[an independent-particle absorption spectrum (r2SCAN+rVV10, shifted to HSE06's gap)] orthorhombic Pb(OH)2 (space group Pna2_1), gap: HSE06, wavelength: 589, thickness: 500: Abbe no. = 23.4
[an independent-particle absorption spectrum (r2SCAN+rVV10, shifted to HSE06's gap)] hexagonal LiPbF3 (space group P6_3), gap: HSE06, wavelength: 589, thickness: 500: Abbe no. = 41.4
[an independent-particle absorption spectrum (r2SCAN, shifted to G0W0's gap)] tetragonal NaReO4 (space group I4_1/a), gap: G0W0, wavelength: 589, thickness: 500: Abbe no. = 42.3
[an independent-particle absorption spectrum (r2SCAN, shifted to HSE06's gap)] monoclinic RbKP2O6 (space group C2), gap: HSE06, wavelength: 589, thickness: 500: Abbe no. = 81.8
[an independent-particle absorption spectrum (r2SCAN, shifted to HSE06's gap)] monoclinic LiLuOF2 (space group P2_1/c), gap: HSE06, wavelength: 589, thickness: 500: Abbe no. = 67.0
[an independent-particle absorption spectrum (r2SCAN+rVV10, shifted to HSE06's gap)] BiSb3O8 (space group C2), gap: HSE06, wavelength: 589, thickness: 500: Abbe no. = 25.5
[an independent-particle absorption spectrum (PBE, shifted to HSE06's gap)] rhombohedral Ba3Er4O9 (space group R3), gap: HSE06, wavelength: 589, thickness: 500: Abbe no. = 38.7
[r2SCAN+U] tetragonal CsFeO2 (space group I-42d), gap: own, wavelength: 589, thickness: 500: Abbe no. = 13.2
[an independent-particle absorption spectrum (r2SCAN, shifted to HSE06's gap)] rhombohedral PbHfO3 (space group R3c), gap: HSE06, wavelength: 589, thickness: 500: Abbe no. = 23.9
[an independent-particle absorption spectrum (r2SCAN+rVV10, shifted to HSE06's gap)] rhombohedral Al3RhO6 (space group R-3), gap: HSE06, wavelength: 589, thickness: 500: Abbe no. = 33.6
[an independent-particle absorption spectrum (r2SCAN+D4, shifted to HSE06's gap)] orthorhombic WSb2O6 (space group Fmm2), gap: HSE06, wavelength: 589, thickness: 500: Abbe no. = 21.6
[an independent-particle absorption spectrum (r2SCAN, shifted to HSE06's gap)] RbCd(CO3)F (space group P-6c2), gap: HSE06, wavelength: 589, thickness: 500: Abbe no. = 58.3
[an independent-particle absorption spectrum (r2SCAN+rVV10, shifted to HSE06's gap)] monoclinic Ca2HfO4 (space group P2_1/c), gap: HSE06, wavelength: 589, thickness: 500: Abbe no. = 43.5
[an independent-particle absorption spectrum (r2SCAN, shifted to HSE06's gap)] trigonal BeCO3 (space group P3_121), gap: HSE06, wavelength: 589, thickness: 500: Abbe no. = 75.7
[an independent-particle absorption spectrum (r2SCAN+U, shifted to HSE06's gap)] MnTi(BO3)2 (space group R-3), gap: HSE06, wavelength: 589, thickness: 500: Abbe no. = 14.7
[an independent-particle absorption spectrum (r2SCAN+rVV10, shifted to HSE06's gap)] Li2ZnSiS4 (space group Pc), gap: HSE06, wavelength: 1030, thickness: 500: Abbe no. = 25.4